Q: What does r2SCAN+U give for Sr6FeIr2O12 (#12)?
A: The DOS at E_F is 0.072 per eV per atom.

Task: estimate the DFT (r2SCAN) result for Hf2NbCo (#123).
Answer: DOS at E_F 0.78 per eV per atom